Zr₃C₂Bi₂ [R3̄m, no. 166] was studied in r²SCAN, where its net magnetic moment equals 0.00 μB/atom.

Within r2SCAN+rVV10, ordered GaGe₀.₅Si₀.₅Se [R3̄m, no. 166] is found to have a net magnetic moment of 0.00 μB/atom.

Within r²SCAN, Sc₆B₈NCl [R3m, no. 160] is found to have a net magnetic moment of 0.00 μB/atom.

Within r²SCAN, AgGaSi₃H₂Br₃ [C2/m, no. 12] is found to have a net magnetic moment of 0.00 μB/atom.

Within r2SCAN+rVV10, Na₂Sc₃Mg₃B₁₀ [P3m1, no. 156] is found to have a net magnetic moment of 0.00 μB/atom.

Ba₃PbSn₄O₁₂ [R3m, no. 160] was studied in r²SCAN, where its net magnetic moment equals 0.00 μB/atom.

WMo₂O₆ [P4₂/mnm, no. 136] was studied in r2SCAN+U, where its net magnetic moment equals 0.00 μB/atom.

Ir₃Sb₃Te₈ [Cmcm, no. 63] was studied in r²SCAN, where its net magnetic moment equals 0.00 μB/atom.

Within r2SCANh, Sr2HgGe3(PO4)6 [C2/m] is found to have a net magnetic moment of 0.00 μB/atom.

GaIrV2O8 [Cm] was studied in r2SCAN+U, where its net magnetic moment equals 0.00 μB/atom.

NaSc₂Te₄ [R3̄m, no. 166] was studied in r2SCAN+rVV10, where its net magnetic moment equals 0.00 μB/atom.

WSeS [C2/m, no. 12] was studied in r2SCAN+rVV10, where its net magnetic moment equals 0.00 μB/atom.

Within r²SCAN, NaAu₂In₃ [Cmcm, no. 63] is found to have a net magnetic moment of 0.00 μB/atom.

Within r²SCAN, Rb₂Ba₂HfNb₂O₁₀ [Cmcm, no. 63] is found to have a net magnetic moment of 0.00 μB/atom.

Na3Sr2TaO6 [Fddd] was studied in r²SCAN, where its net magnetic moment equals 0.00 μB/atom.

AmTe [Fm3̄m, no. 225] was studied in r2SCAN+rVV10, where its net magnetic moment equals 3.50 μB/atom.

YHfN₂ [R3̄m, no. 166] was studied in GGA-PBEsol, where its net magnetic moment equals 0.00 μB/atom.

Ca₃Ga [Cmcm, no. 63] was studied in r²SCAN, where its net magnetic moment equals 0.06 μB/atom.

Ba₂CdZrO₅ [Ima2, no. 46] was studied in r²SCAN, where its net magnetic moment equals 0.00 μB/atom.

Be₃WN₄ [I4̄2m, no. 121] was studied in r²SCAN, where its net magnetic moment equals 0.00 μB/atom.

Within r²SCAN, Ta₄RePt₂ [P2₁/m, no. 11] is found to have a net magnetic moment of 0.00 μB/atom.

LiRuTeO₆ [P3̄1c, no. 163] was studied in r²SCAN, where its net magnetic moment equals 0.00 μB/atom.

Within r²SCAN, RbLa₂Ti₂TaO₁₀ [P2₁/c, no. 14] is found to have a net magnetic moment of 0.00 μB/atom.

Within r²SCAN, Na₃C₂As [P3̄m1, no. 164] is found to have a net magnetic moment of 0.00 μB/atom.